Simulation summary

Na2Fe3O5 (#1) by r²SCAN+U -> magnetic moment per atom 1.00 μB per atom
NaSiO2(OH) (P1) by hybrid DFT (HSE06) -> theoretical Eg 6.57 eV